ωB97M-V//r2SCAN+rVV10 gives the reaction Ru(dmbd)(CO)3 → Ru(dmbd)(CO)2* + CO (Ru(dmbd)(CO)3 = tricarbonyl(2,3-dimethylbutadiene)ruthenium) on HfO<sub>2</sub>(-111) (monoclinic, hydroxylated, terminal OH 2.3/nm², bridging OH 2.3/nm²) (1.31 nm² surface unit cell) (remark: not checked against measurements) a reaction energy with the products still adsorbed, referenced to the separated reactants of -0.58 eV, a net reaction energy with reactants and products at infinite separation of 0.03 eV and a gaseous product desorption energy of 0.60 eV.